First-principles data

Q: What does rev-vdW-DF2 give for CH3C(O)CHC(O)CO adsorbed on Cu(111)?
A: The nearest surface Cu distance from adsorbate O is 2.03 Å, the nearest surface Cu distance from adsorbate C is 1.98 Å, the largest C-C bond length inside the adsorbate is 1.54 Å and the d_max(C-O) within the adsorbate is 1.27 Å.